First-principles data

At the PBEsol level, the mercury zinc selenide HgZn2Se3 (space group No. 71) (at 5 GPa) shows a near-Fermi-level density of states (DOS, window half-width ≈ 0.2 eV) of 0.351 states/eV per atom.

According to r²SCAN+rVV10, RhCu2 (space group P-3m1) (on the lattice of RhCo2) has a near-Fermi-level density of states (DOS, window half-width ≈ 0.2 eV) of 0.721 states/eV per atom and a ⟨vF⟩ of 4.251 10⁵ m/s.

At the PBEsol level, MnPt2CoB2 (space group Cm) shows a near-Fermi-level density of states (DOS, window half-width ≈ 0.2 eV) of 0.739 states/eV per atom, a spin polarization near EF of -25.26 % and a max. atomic spin moment ms of 2.843 μB.

According to PBEsol, La2AuZn intermetallic (space group No. 123) ((001) in-plane biaxial strain of +2.4%) has a near-Fermi-level density of states (DOS, window half-width ≈ 0.2 eV) of 0.984 states/eV per atom.

At the LDA level, δ-TiH2 shows a near-Fermi-level density of states (DOS, window half-width ≈ 0.2 eV) of 0.588 states/eV per atom and a ⟨vF⟩ of 1.895 10⁵ m/s.

According to rVV10, Pd2Ni2SiGe3 (space group No. 6) has a near-Fermi-level density of states (DOS, window half-width ≈ 0.2 eV) of 0.305 states/eV per atom.

According to LDA, IrRhCu6 intermetallic (space group No. 187) (at 12 GPa) has a near-Fermi-level density of states (DOS, window half-width ≈ 0.2 eV) of 0.862 states/eV per atom.

At the r²SCAN level, Pd2Cu2InSnBi2 (space group No. 156) (+1.12% [1-100]/[0001] shear strain) shows a near-Fermi-level density of states (DOS, window half-width ≈ 0.2 eV) of 0.342 states/eV per atom, an energy difference ΔE with respect to the unstrained lattice of 0.367 meV atom⁻¹ and a τ_shear of 0.526 GPa.